DFT results

Task: estimate the DFT-r2SCAN result for orthorhombic CrWZr (#74).
Answer: states at Fermi level with spin-orbit coupling 0.51 per eV per atom and cohesive energy with spin-orbit coupling 5.53 eV/atom

Q: What does DFT-r2SCAN give for orthorhombic Ir₃Li (#44)?
A: The states at Fermi level with spin-orbit coupling is 0.66 per eV per atom and the cohesive energy with spin-orbit coupling is 5.39 eV/atom.

Task: estimate the DFT-r2SCAN result for orthorhombic CoThGe (#63).
Answer: states at Fermi level with spin-orbit coupling 0.70 per eV per atom

Q: What does DFT-r2SCAN give for monoclinic OsZrSr₂O₆ (#12)?
A: The states at Fermi level with spin-orbit coupling is 0.23 per eV per atom.

Task: estimate the DFT-r2SCAN result for monoclinic Pt₃ZrSi₂ (#12).
Answer: states at Fermi level with spin-orbit coupling 0.28 per eV per atom and cohesive energy with spin-orbit coupling 5.96 eV/atom

Q: What does DFT-r2SCAN give for Ag5TeSe4 (P-1)?
A: The states at Fermi level with spin-orbit coupling is 0.13 per eV per atom.

Q: What does r2SCAN+rVV10 give for orthorhombic Bi₂GaY₅ (#62)?
A: The states at Fermi level with spin-orbit coupling is 0.44 per eV per atom.

Q: What does DFT-r2SCAN give for orthorhombic Zn₅AuCu₆ (#71)?
A: The states at Fermi level with spin-orbit coupling is 0.26 per eV per atom.

Task: estimate the DFT-r2SCAN result for tetragonal Ir₆Zr₂B (#123).
Answer: states at Fermi level with spin-orbit coupling 0.38 per eV per atom and cohesive energy with spin-orbit coupling 6.96 eV/atom

Q: What does DFT-r2SCAN give for Mn2Pt3Cu (Pmmm)?
A: The states at Fermi level with spin-orbit coupling is 0.36 per eV per atom and the cohesive energy with spin-orbit coupling is 4.86 eV/atom.

Q: What does DFT-r2SCAN give for orthorhombic Al₃Ir₂Y₃ (#62)?
A: The states at Fermi level with spin-orbit coupling is 0.74 per eV per atom and the cohesive energy with spin-orbit coupling is 5.32 eV/atom.

Q: What does DFT-r2SCAN give for rhombohedral HfMg (#166)?
A: The states at Fermi level with spin-orbit coupling is 0.54 per eV per atom and the cohesive energy with spin-orbit coupling is 3.83 eV/atom.

Q: What does DFT-r2SCAN give for hexagonal Ta₃TiSe₆ (#182)?
A: The states at Fermi level with spin-orbit coupling is 0.18 per eV per atom.

Task: estimate the r2SCAN+rVV10 result for NiAu3Bi8 (R-3).
Answer: states at Fermi level with spin-orbit coupling 0.54 per eV per atom

Task: estimate the r2SCAN+rVV10 result for monoclinic PaLa₂Rb₃Se₆ (#12).
Answer: states at Fermi level with spin-orbit coupling 0.48 per eV per atom

Task: estimate the DFT-r2SCAN result for tetragonal Sn₄In₄Sr (#137).
Answer: states at Fermi level with spin-orbit coupling 0.19 per eV per atom

Q: What does DFT-r2SCAN give for orthorhombic AuCa₄ (#43)?
A: The states at Fermi level with spin-orbit coupling is 0.71 per eV per atom.

Q: What does DFT-r2SCAN give for Sc2MgHf2 (P-3m1)?
A: The states at Fermi level with spin-orbit coupling is 0.66 per eV per atom and the cohesive energy with spin-orbit coupling is 4.34 eV/atom.

Task: estimate the DFT-r2SCAN result for hexagonal TaTiCAs (#186).
Answer: states at Fermi level with spin-orbit coupling 0.19 per eV per atom

Task: estimate the DFT-r2SCAN result for monoclinic Ir₂NiFe₄ (#15).
Answer: states at Fermi level with spin-orbit coupling 0.79 per eV per atom and cohesive energy with spin-orbit coupling 5.13 eV/atom

Task: estimate the DFT-r2SCAN result for Sr2Ca3Pt2 (C2/m).
Answer: states at Fermi level with spin-orbit coupling 0.39 per eV per atom

Q: What does DFT-r2SCAN give for orthorhombic Mo₁₄WV (#65)?
A: The states at Fermi level with spin-orbit coupling is 0.50 per eV per atom.

Task: estimate the r2SCAN+rVV10 result for SbTe2 (P-3m1).
Answer: states at Fermi level with spin-orbit coupling 0.69 per eV per atom

Task: estimate the DFT-r2SCAN result for trigonal InIr₃Sc₂ (#164).
Answer: states at Fermi level with spin-orbit coupling 0.06 per eV per atom

Q: What does DFT-r2SCAN give for tetragonal Sn₂InSc (#123)?
A: The states at Fermi level with spin-orbit coupling is 0.53 per eV per atom.

Task: estimate the r2SCAN+U result for triclinic TiBi₂₅O₃₉ (#1).
Answer: states at Fermi level with spin-orbit coupling 0.14 per eV per atom

Q: What does DFT-r2SCAN give for tetragonal Ir₃NiLa₂P₄ (#115)?
A: The states at Fermi level with spin-orbit coupling is 0.54 per eV per atom and the cohesive energy with spin-orbit coupling is 5.59 eV/atom.

Q: What does DFT-r2SCAN give for monoclinic Tl₂Au₂Rb (#12)?
A: The states at Fermi level with spin-orbit coupling is 0.38 per eV per atom.

Q: What does DFT-r2SCAN give for cubic Mn₂WTi (#225)?
A: The states at Fermi level with spin-orbit coupling is 0.22 per eV per atom and the cohesive energy with spin-orbit coupling is 4.75 eV/atom.

Task: estimate the DFT-r2SCAN result for Zr3NiIr2Zn2Ga (Amm2).
Answer: states at Fermi level with spin-orbit coupling 0.62 per eV per atom

Task: estimate the DFT-r2SCAN result for tetragonal AuAg₂Mg₃Sc₂ (#115).
Answer: states at Fermi level with spin-orbit coupling 0.52 per eV per atom

Q: What does DFT-r2SCAN give for In6SbO12 (R-3)?
A: The states at Fermi level with spin-orbit coupling is 0.41 per eV per atom.